Simulation summary

## intermetallic Ir3Rh (I4/mmm), (100) face, 5.7 Å film
HSE06 hybrid DFT results
remark: doubtful
DOS near EF (about ±0.2 eV): 1.021 states/eV per atom